Simulation summary

Task: estimate the DFT (PBE) result for the (11-20) trigonal ZnGeN<sub>2</sub> surface [P3m1, No. 156] (film thickness 8.0 Å).
Answer: E<sub>surf</sub> 1.07 J/m²

Q: What does DFT (PBE) give for the (100) tetragonal PbSrNb<sub>2</sub>O<sub>6</sub> surface [I-42m, No. 121] (film thickness 5.7 Å)?
A: The E<sub>surf</sub> is 0.81 J/m².

Q: What does DFT (PBEsol) give for the (100) tetragonal BaNi<sub>2</sub>PAs surface [I4mm, No. 107] (film thickness 5.9 Å)?
A: The E<sub>surf</sub> is 0.96 J/m².

Task: estimate the MACE-MPA-0 (machine-learned potential) result for the (010) surface of NbAs2 [C2/m] (6.8 Å film).
Answer: E<sub>surf</sub> 1.55 J/m²

Q: What does MACE-MPA-0 (machine-learned potential) give for the (100) monoclinic IrRh<sub>5</sub> surface [C2/m, No. 12] (film thickness 13.3 Å)?
A: The E<sub>surf</sub> is 2.00 J/m².

Q: What does r2SCAN+SOC give for the (010) surface of W2GeSi3 [Cmmm] (4.0 Å film) (remark: doubtful: it includes the strain energy of another functional's geometry)?
A: The E<sub>surf</sub> is 2.22 J/m².

Task: estimate the PET-OMAD-S+D3(BJ) (machine-learned potential) result for the (100) double perovskite Sr<sub>2</sub>MgWO<sub>6</sub> surface [I4/m, No. 87] (film thickness 5.6 Å).
Answer: E<sub>surf</sub> 1.56 J/m²

Task: estimate the DFT (r2SCAN) result for the (11-20) surface of 2H-AgCoO2 [P63/mmc] (5.8 Å film) (remark: doubtful: it includes the strain energy of another functional's geometry).
Answer: E<sub>surf</sub> 1.62 J/m²

Task: estimate the PET-MAD-S 1.6 (machine-learned potential) result for the (100) monoclinic WMoGe<sub>2</sub>Si<sub>2</sub> surface [C2/m, No. 12] (film thickness 4.0 Å).
Answer: E<sub>surf</sub> 1.61 J/m²

Q: What does DFT (PBEsol) give for the (0001) hexagonal Pt<sub>2</sub>Si<sub>3</sub> surface [P6<sub>3</sub>/mmc, No. 194] (film thickness 12.0 Å)?
A: The E<sub>surf</sub> is 1.33 J/m².

Task: estimate the DFT (PBEsol) result for the (010) orthorhombic NbMnP surface [Pnma, No. 62] (film thickness 7.1 Å).
Answer: E<sub>surf</sub> 2.90 J/m²

Task: estimate the PET-MAD-S 1.6 (machine-learned potential) result for the (001) monoclinic ordered RuGe<sub>0.5</sub>Si<sub>0.5</sub> surface [P2<sub>1</sub>, No. 4] (film thickness 14.5 Å).
Answer: E<sub>surf</sub> 2.35 J/m²

Task: estimate the WC result for the (001) rock-salt ZnO surface [Fm-3m, No. 225] (film thickness 10.8 Å) (remark: doubtful: it includes the strain energy of another functional's geometry).
Answer: E<sub>surf</sub> 0.84 J/m²

Task: estimate the DFT (PBE) result for the (11-20) surface of Ga3AsSb2 [P3m1] (8.6 Å film).
Answer: E<sub>surf</sub> 0.43 J/m²

Q: What does PW91 give for the (11-20) surface of AgAuSSe [R3m] (8.0 Å film) (remark: doubtful: it includes the strain energy of another functional's geometry)?
A: The E<sub>surf</sub> is 0.09 J/m².

Task: estimate the DFT (PBEsol) result for the (11-20) rhombohedral ordered Mg<sub>0.75</sub>Zn<sub>0.25</sub>O surface [R-3m, No. 166] (film thickness 7.5 Å).
Answer: E<sub>surf</sub> 2.15 J/m²

Q: What does MEAM (force field) give for the (001) tetragonal PtCu<sub>2</sub> surface [I4/mmm, No. 139] (film thickness 4.9 Å)?
A: The E<sub>surf</sub> is 1.18 J/m².

Q: What does DFT (PBEsol) give for the (10-10) WZ GaAs surface (film thickness 6.9 Å)?
A: The E<sub>surf</sub> is 0.57 J/m².
In the lab, GaAs (zinc-blende, F-43m) shows a surface energy of 0.86 J/m² ((110) face).

Task: estimate the DFT-LDA result for the (10-11) surface of AgAl [R-3m] (10.2 Å film) (remark: doubtful: it includes the strain energy of another functional's geometry).
Answer: E<sub>surf</sub> 1.11 J/m²

Task: estimate the DFT (PBEsol) result for the (0001) rhombohedral GaInO<sub>3</sub> surface [R-3, No. 148] (film thickness 14.1 Å).
Answer: E<sub>surf</sub> 1.19 J/m²

Task: estimate the PET-OMAD-S (machine-learned potential) result for the (11-20) trigonal GeMg<sub>2</sub>Se<sub>3</sub> surface [P-3m1, No. 164] (film thickness 5.9 Å).
Answer: E<sub>surf</sub> 0.80 J/m²

Q: What does optB86b-vdW give for the (11-20) surface of NaSbTe2 [P3m1] (15.6 Å film) (remark: doubtful: it includes the strain energy of another functional's geometry)?
A: The E<sub>surf</sub> is 0.16 J/m².

Q: What does DFT (PBEsol) give for the (010) monoclinic W<sub>2</sub>MoGeSi<sub>5</sub> surface [Cm, No. 8] (film thickness 6.8 Å)?
A: The E<sub>surf</sub> is 2.40 J/m².

Task: estimate the DFT (PBE) result for the (11-20) rhombohedral ordered ZnS<sub>0.5</sub>Te<sub>0.5</sub> surface [R3m, No. 160] (film thickness 8.1 Å) (remark: doubtful: it includes the strain energy of another functional's geometry).
Answer: E<sub>surf</sub> 0.15 J/m²